Simulation summary

Compound; Space group; System; Method; Result
ScPtPdIn; F-43m; -; SCAN; "density of states N(E) averaged over approximately E_F ± 0.2 eV 0.432 states/eV per atom; mean Fermi speed 7.221 10⁵ m/s"
Ta2Co2Ir3Rh; Fmmm; -; r²SCAN; density of states N(E) averaged over approximately E_F ± 0.2 eV 0.460 states/eV per atom
Sc3Pt2Mg; P4/mmm; -; GGA-PBEsol; "density of states N(E) averaged over approximately E_F ± 0.2 eV 0.718 states/eV per atom; arithmetic mean of the Voigt and Reuss shear moduli 40.86 GPa; E_Hill 106.5 GPa; second-order elastic constant C11 148.2 GPa; second-order elastic constant C12 97.44 GPa; second-order elastic constant C13 64.06 GPa"
ZrHfSe2Te2; P2/m; -; revTPSS; density of states N(E) averaged over approximately E_F ± 0.2 eV 0.140 states/eV per atom
Rh3IrAl4; P4/mmm; -; HSE; density of states N(E) averaged over approximately E_F ± 0.2 eV 0.158 states/eV per atom
Y3Co2Ga; P4/mmm; -2.25% equibiaxial strain in (001); LDA (VWN); "density of states N(E) averaged over approximately E_F ± 0.2 eV 0.644 states/eV per atom; spin polarization near E_F 6.86 %; maximum atom-resolved spin moment 0.588 Bohr magnetons"
ScZn3; P63/mmc; -; TPSS; density of states N(E) averaged over approximately E_F ± 0.2 eV 0.486 states/eV per atom
Ag2ZnCd; I-4m2; -; r²SCAN+D3(BJ); "density of states N(E) averaged over approximately E_F ± 0.2 eV 0.235 states/eV per atom; mean Fermi speed 13.09 10⁵ m/s"
Ga3Al; Pm-3m; -; rSCAN; density of states N(E) averaged over approximately E_F ± 0.2 eV 0.405 states/eV per atom
In3N2As; I-4m2; -; SG4; density of states N(E) averaged over approximately E_F ± 0.2 eV 0.182 states/eV per atom
BaAgSn; P-6m2; -; r²SCAN; "density of states N(E) averaged over approximately E_F ± 0.2 eV 0.485 states/eV per atom; mean Fermi speed 5.026 10⁵ m/s; polarization-averaged intraband plasma energy 3.484 eV; intraband plasma energy for polarisation parallel to the basal plane 2.885 eV; free-carrier plasma energy in the c direction 4.446 eV; ρ × λ (directional average) 24.91 10⁻¹⁶ Ω m²"
YZrSn; P4/nmm; at the lattice parameters of YZrBi; HSE; density of states N(E) averaged over approximately E_F ± 0.2 eV 0.516 states/eV per atom
AuPbAs; P3m1; -; HSE; density of states N(E) averaged over approximately E_F ± 0.2 eV 0.158 states/eV per atom
Pd2GeSi; P4mm; -; GGA-PBEsol; "density of states N(E) averaged over approximately E_F ± 0.2 eV 0.253 states/eV per atom; arithmetic mean of the Voigt and Reuss shear moduli 48.22 GPa; E_Hill 131.3 GPa; polarization-averaged intraband plasma energy 5.488 eV; intraband plasma energy for polarisation parallel to the basal plane 5.234 eV; free-carrier plasma energy in the c direction 5.964 eV"
Ti3In5; Pmmm; -; LDA+SOC; density of states N(E) averaged over approximately E_F ± 0.2 eV 0.663 states/eV per atom
Si3CSn2; Imm2; +1.5% (100) biaxial strain, out-of-plane dimension fixed; HSE03; "density of states N(E) averaged over approximately E_F ± 0.2 eV 0.104 states/eV per atom; strain energy E_s 6.183 meV atom⁻¹; mean in-plane normal stress in the tension-positive convention 3.119 GPa"